Calculated properties

the post-reactive complex for ZnCl2 + AlH(CH3)2 → ZnHCl + Al(CH3)2Cl (ligand exchange, gas phase) (singlet state) was studied in ωB97X-D3(BJ), where its entropy minus the summed entropies of the isolated reactants, all at 1 bar and 298 K equals -156.7 J/(mol K), its r_Cl–Al (extra reactant–reactant bond) equals 2.30 angstrom, its bond order (Mayer) of the additional Cl···Al bonding interaction between the reactants equals 0.58 and its net charge of the first reactant fragment from Hirshfeld population analysis equals 0.11 e.